Formula & Symmetry & Case & Method & Result \\
\hline
In$_{3}$AlP$_{2}$Sb$_{2}$ & Pm & - & r2SCAN meta-GGA & lattice constant a 6.074 Å; lattice constant b 4.305 Å; lattice constant c 8.710 Å; density 4.935 g/cm³; mean distance to the nearest neighbour 2.552 Å; β of the conventional cell 90.27 ° \\
PtPdNi$_{2}$Si$_{2}$ (platinum palladium nickel silicide) & P4mm & +1.6% [001] uniaxial strain & r2SCAN meta-GGA & lattice constant a 3.523 Å; lattice constant c 6.117 Å; density 10.39 g/cm³; mean distance to the nearest neighbour 2.334 Å; shortest distance from Pt to its first shell of neighbours 2.400 Å; longest distance from Pt to its first shell of neighbours 2.987 Å \\
La$_{2}$AgAuIn$_{2}$Ga$_{4}$ & C2 & +1.6% isotropic strain within the (001) plane & r2SCAN meta-GGA & lattice constant a 6.335 Å; lattice constant b 11.53 Å; lattice constant c 6.191 Å; density 8.018 g/cm³; mean distance to the nearest neighbour 2.742 Å; shortest distance from Au to its first shell of neighbours 2.514 Å \\
In$_{3}$AsS$_{2}$ & C2/m & - & GGA-PBEsol & lattice constant a 6.832 Å; lattice constant b 11.92 Å; lattice constant c 3.956 Å; density 6.106 g/cm³; mean distance to the nearest neighbour 2.752 Å; mean distance from S to its 6 nearest neighbours 2.803 Å \\
In$_{2}$Ga$_{2}$AsP$_{2}$Sb & P2 & - & r2SCAN meta-GGA & lattice constant a 5.877 Å; lattice constant b 5.932 Å; lattice constant c 5.890 Å; density 5.077 g/cm³; mean distance to the nearest neighbour 2.492 Å; β of the conventional cell 90.25 ° \\
HfFeNiSi$_{2}$ (hafnium iron nickel silicide) & I$\bar{4}$m2 & -0.8% [001] uniaxial strain & r2SCAN meta-GGA & lattice constant a 3.720 Å; lattice constant c 9.551 Å; density 8.777 g/cm³; mean distance to the nearest neighbour 2.360 Å; shortest distance from Si to its first shell of neighbours 2.232 Å; longest distance from Si to its first shell of neighbours 2.309 Å \\
ordered In$_{0.2}$Ga$_{0.2}$Al$_{0.6}$P & Imm2, #44 & +1% isotropic strain within the (001) plane & r2SCAN meta-GGA & lattice constant a 3.967 Å; lattice constant b 3.967 Å; lattice constant c 27.53 Å; density 3.222 g/cm³; mean distance to the nearest neighbour 2.399 Å; shortest distance from P to its first shell of neighbours 2.378 Å \\
Mg$_{2}$In$_{3}$GaO$_{8}$ (magnesium indium gallium oxide) & R$\bar{3}$m & -1.2% isotropic strain within the (11$\bar{2}$0) plane & r2SCAN meta-GGA & lattice constant a 6.213 Å; lattice constant c 14.93 Å; density 5.834 g/cm³; mean distance to the nearest neighbour 2.031 Å; shortest distance from O to its first shell of neighbours 1.947 Å; longest distance from O to its first shell of neighbours 2.175 Å \\